DFT results

1. clean (111) surface of iridium, surface Ir atom (bonded to 9 Ir, and to B of the adsorbate; 0.1 Å above the adsorbate-free surface's top heavy atom) beside reacted BMe3 (split into C2H6B (on Ir) and CH3 (on Ir)), surface concentration Γ = 0.98 nm⁻²: r2SCAN ΔSCF on r2SCAN+rVV10 geometries (remark: its lab check passed, but had no case like this; other products may be lower) binding energy Eb of the iridium 4f7/2 level with respect to the Fermi energy after calibration to one experimental line 60.37 eV, XPS chemical shift of Ir 4f7/2 from the substrate component -0.44 eV, Ir 4f7/2 BE shift from the substrate line (initial-state part only) -0.53 eV, ΔBE_final(Ir 4f7/2) vs. substrate peak 0.09 eV